Formula, Space group, Case, Method, Remark, Result
rhombohedral sodium bismuth sulfide, R3̄m, "biaxial ε∥ = -1.6%, (0001) plane", r2SCAN+D3(BJ), -, "hole mass (harmonic mean over directions) 1.165 m_e; energy relative to the unstrained cell 4.210 meV/atom; mean in-plane stress, positive in tension -1.745 GPa"
monoclinic Cd₅PbS₂Se₄, Cm, "under uniaxial strain of +1.5% in the [010] direction, other dimensions fixed", r²SCAN, doubtful, hole mass (harmonic mean over directions) 0.967 m_e
orthorhombic Sn₂Cu₃Ni₃, Pmm2, -, r²SCAN, -, volume 13.2 Å³ per atom
half-Heusler NbCoSb, F-43m, +2.4% biaxial strain in the (001) plane, r²SCAN, "doubtful: the average over energy may be far from the value at the Fermi level itself, and can even change the other way", density of states within about 0.2 eV of the Fermi level 1.461 states/eV per atom
orthorhombic Cr₂Ca₄O₇, Cmce, -, r²SCAN, -, largest spin moment on one atom 2.810 μB
CdZnS2, P3m1, +1% biaxial strain in the (0001) plane, PBEsol, -, lattice constant a 3.971 Å; lattice constant c 12.94 Å; density 4.545 g/cm³; mean distance to the nearest neighbour 2.392 Å; shortest distance from Cd to its first shell of neighbours 2.484 Å; longest distance from Cd to its first shell of neighbours 2.512 Å
rhombohedral Ti₂CaBaO₆, R3m, -, rigid-ion Morse (force field), doubtful, longitudinal speed of sound in a polycrystal 7.654 km/s; transverse speed of sound in a polycrystal 4.348 km/s; elastic Debye temperature 625.8 K
monoclinic SnGe₃Se₂Te₂, Pm, -, rVV10, -, energy of formation -0.21 eV per atom
tetragonal HfAl₂BaO₆, I4̄2m, -, PBEsol, -, volume 10.7 Å³ per atom
orthorhombic Sn₂CN₄, Aea2, -, GLLB-SC, -, calculated smallest direct gap 3.487 eV
rhombohedral Ga₃In₂N₅, R3m, -, GFN1-xTB (tight binding), -, elastic constant C44 36.79 GPa; Poisson's ratio (Hill average) 0.301; Vickers hardness (empirical estimate) 6.217 GPa; longitudinal speed of sound in a polycrystal 4.976 km/s; transverse speed of sound in a polycrystal 2.654 km/s; elastic Debye temperature 362.4 K
rhombohedral ZnPbSSe, R3m, -, LDA, -, hole mass (harmonic mean over directions) 1.200 m_e
ScGaO3, Cm, -, PBEsol, -, calculated band gap 2.68 eV
orthorhombic Sn₃Pb₃STe₅, Pmmm, -0.75% uniaxial strain parallel to [001], PET-OMAD-S (machine-learned potential), -, volume 31.0 Å³ per atom
delafossite copper aluminum oxide, R3̄m, -, LAK, -, calculated smallest direct gap 3.076 eV
orthorhombic MoGd₃C₇, Cmcm, -, PBE+U, -, volume 12.6 Å³ per atom
trigonal TiSeTe, P3m1, -, PBE+D3(BJ), -, bulk modulus 39 GPa
monoclinic B₄N₃P, Cm, "biaxial ε∥ = +0.75%, (001) plane", PBEsol, -, lattice constant a 10.29 Å; lattice constant b 2.725 Å; lattice constant c 4.744 Å; density 3.281 g/cm³; mean distance to the nearest neighbour 1.633 Å; shortest distance from P to its first shell of neighbours 1.802 Å
TiOHCl, Pmm2, +1.6% biaxial strain in the (001) plane, LDA, -, net moment 0.05 μB per atom
rhombohedral PbMnO₃, R3̄c, under 2.5 GPa pressure, MACE-MPA-0 (machine-learned potential), -, volume 12.0 Å³ per atom
SnSi4, Cm, -, GFN1-xTB (tight binding), -, volume 23.6 Å³ per atom
monoclinic Ti₃WSi₃Ge, Pm, "biaxial ε∥ = +2.4%, (001) plane", PBE, -, volume 15.7 Å³ per atom
monoclinic MoNbSe₄, Cm, -, r2SCAN+rVV10+SOC, doubtful: it includes the strain energy of another functional's geometry, energy of formation -0.86 eV per atom
monoclinic Ta₂SnMnO₈, C2/m, "biaxial ε∥ = +2.4%, (100) plane", r²SCAN, -, net moment 0.42 μB per atom
orthorhombic Fe₇Sc₂P₄, Pmn2₁, -, PBE, -, largest spin moment on one atom 1.900 μB
orthorhombic Zn₂C, Pnnm, -, r²SCAN, -, density of states within about 0.2 eV of the Fermi level 0.089 states/eV per atom
Sr2HfRuO6, C2/m, +3% biaxial strain in the (001) plane, PBEsol, -, net moment 0.20 μB per atom
cubic SnSi₂, Fm3̄m, -, revPBE, -, density of states within about 0.2 eV of the Fermi level 0.573 states/eV per atom; mean Fermi velocity 11.36 10⁵ m/s
orthorhombic Al₂YLaO₆, Imm2, -, WC, -, calculated smallest direct gap 4.064 eV
Ir2ZnSi2, P-3m1, +1.5% biaxial strain in the (0001) plane, optB88-vdW, -, density of states within about 0.2 eV of the Fermi level 0.319 states/eV per atom
monoclinic Ge₄S₂SeTe, Pm, +3% biaxial (001) strain at constant perpendicular cell length, HSE06@PBE, -, calculated smallest direct gap 1.294 eV
WSeTe, -, "two-dimensional crystal, biaxially strained in plane by +1.5%", HSE06, doubtful, ionization potential 4.98 eV